First-principles data

bare GaAs(111)A-(2×2), neutral Cd atom on Ga's site, periodic surface cell, 1.66 nm² | rev-vdW-DF2//r2SCAN+rVV10 (remark: r2SCAN+rVV10 missed its lab check) | E_seg from atomic layer 5 to the outermost atomic layer (negative if favourable): -0.45 eV | total-energy difference E3 − E5 for segregation from the fifth to the third atomic layer: -0.25 eV
clean GaN(11-20), neutral B atom on Ga's site, 1.14 nm² cell | ωB97M-V//r2SCAN+rVV10 (remark: r2SCAN+rVV10 missed its lab check) | E_seg from atomic layer 5 to the outermost atomic layer (negative if favourable): -2.19 eV | subsurface segregation energy from the fifth to the second atomic plane (negative if favourable): -0.37 eV | total-energy difference E3 − E5 for segregation from the fifth to the third atomic layer: 0.01 eV | layer-5-to-layer-4 segregation energy, negative if favored: -0.09 eV
bare GaN(11-20), neutral S atom on N's site, periodic surface cell, 1.14 nm² | rev-vdW-DF2//r2SCAN+rVV10 (remark: r2SCAN+rVV10 missed its lab check; may include the trapping of the dopant's carrier) | E_seg from atomic layer 5 to the outermost atomic layer (negative if favourable): -2.32 eV | subsurface segregation energy from the fifth to the second atomic plane (negative if favourable): -0.88 eV | total-energy difference E3 − E5 for segregation from the fifth to the third atomic layer: -0.33 eV | layer-5-to-layer-4 segregation energy, negative if favored: -0.05 eV
bare GaN(11-20), neutral Ca atom on Ga's site, periodic surface cell, 1.14 nm² | HSE06-D3(BJ)//r2SCAN+rVV10 (remark: r2SCAN+rVV10 missed its lab check; includes a rearrangement of the surface) | E_seg from atomic layer 5 to the outermost atomic layer (negative if favourable): -2.69 eV
clean AlN(11-20), neutral S atom on N's site, 1.07 nm² cell | rev-vdW-DF2//r2SCAN+rVV10 (remark: r2SCAN+rVV10 missed its lab check; the reference has a trapped carrier, so it depends on that one's depth) | E_seg (layer 5 → top layer), negative if favourable: -2.97 eV | segregation energy from the fifth atomic layer to the second atomic layer (negative if favourable): -1.28 eV | segregation energy to the third atomic layer referenced to the fifth, negative if favourable: -0.67 eV | segregation energy from the fifth atomic layer to the fourth atomic layer (negative if favourable): -0.26 eV